GaAl3BAs5 in R3m, rhombohedral by PET-OMat-S (machine-learned potential) → formation energy -0.23 eV/atom
HfTi2Ag3 in P4/mmm, tetragonal by DFT-HSE06 → formation energy 0.21 eV/atom
ZrAuAl in P63mc by r2SCAN+SOC → formation energy -0.75 eV/atom
Zr2TaNb5Se12 in P1, triclinic by WC (remark: doubtful: it includes the strain energy of another functional's geometry) → formation energy -0.88 eV/atom
Zr2TiHfO8 in C222, orthorhombic by DFT-HSE06 (remark: doubtful: it includes the strain energy of another functional's geometry) → formation energy -3.48 eV/atom
BaAg2SiTe3Se in Cm, monoclinic by BLYP (remark: doubtful: it relaxed to a cell whose proportions differ from the given one's by over 8%) → formation energy -0.64 eV/atom
IrAg2Cu3 in P2/m, monoclinic by DFT-HSE06 → formation energy 0.19 eV/atom
Y6AlGaC2 in Fm-3m, cubic by DFT-HSE06 → formation energy -0.60 eV/atom
SrAuGaN in P4/nmm by DFT-HSE06 (remark: doubtful: it includes the strain energy of another functional's geometry) → formation energy -0.48 eV/atom
Mg2CdZnSeS3 in Cm, monoclinic by DFT-PBEsol → formation energy -1.03 eV/atom
MnSn2 in P4/mmm, tetragonal by PET-OMat-S (machine-learned potential) (remark: not the ground state) → formation energy 0.15 eV/atom; vs expt.: MnSn2 (tetragonal, I4/mcm): formation enthalpy -27.4 kJ/mol (298 K)
LaSc2NC2 in P-3m1 by RPA@r2SCAN (remark: doubtful: it includes the strain energy of another functional's geometry) → formation energy -0.48 eV/atom
KZn2GaSe4 in I-4, tetragonal by DFT-HSE06 → formation energy -0.79 eV/atom
CsCl-type NiAl by DFT-HSE06 (remark: doubtful: it includes the strain energy of another functional's geometry) → formation energy -0.73 eV/atom; vs expt.: formation enthalpy -28.3 kcal/mol (CsCl type, 298 K)
ZrTaSi2Te2 in Imma, orthorhombic by r2SCAN+D3(BJ) → formation energy -0.68 eV/atom
TiGa2Al in I-4m2 by DFT-PBEsol → formation energy -0.46 eV/atom
MgAg2GeTe4 in I-42m, tetragonal by SCAN → formation energy -0.28 eV/atom
Ge4TeSeS4 in P1, triclinic by PET-MAD-S 1.6 (machine-learned potential) (remark: doubtful: it relaxed to a cell whose proportions differ from the given one's by over 8%) → formation energy -0.20 eV/atom
Cd2Mg2S3Se in Amm2, orthorhombic by DFT (LDA) → formation energy -1.00 eV/atom
SrPtP in P-6m2 by DFT-r2SCAN → formation energy -1.25 eV/atom
Ta2AuAl in P4/mmm, tetragonal by DFT-PBEsol → formation energy -0.18 eV/atom
IrAuIn2 in Pmmm, orthorhombic by DFT-HSE06 (remark: doubtful: it includes the strain energy of another functional's geometry) → formation energy -0.14 eV/atom
AuCu2AsTe4 in I-42m, tetragonal by DFT-HSE06 → formation energy -0.09 eV/atom
RuPt5 in C2/m, monoclinic by DFT-r2SCAN → formation energy 0.01 eV/atom
InAuSn in F-43m, cubic by DFT-r2SCAN → formation energy -0.19 eV/atom
BiPO4 in Cmcm, orthorhombic by r2SCAN+D3(BJ) → formation energy -2.12 eV/atom; vs expt.: BiPO4 (monoclinic, P21/c): formation enthalpy -1173 kJ/mol
AsSeCl in P21/m by DFT-r2SCAN (remark: doubtful: it includes the strain energy of another functional's geometry) → formation energy -0.39 eV/atom
CaCdSn2P4 in I-4, tetragonal by WC (remark: doubtful: it includes the strain energy of another functional's geometry) → formation energy -0.25 eV/atom
VIrGe in F-43m, cubic by RPA@r2SCAN → formation energy -0.47 eV/atom
TiNb3W2Al2 in I4mm, tetragonal by rMS-RPBEl → formation energy -0.18 eV/atom
Nb2W2O11 in R-3m by LAK (remark: doubtful: it includes the strain energy of another functional's geometry) → formation energy -2.65 eV/atom
TiVC in P21/m by GAM → formation energy -0.16 eV/atom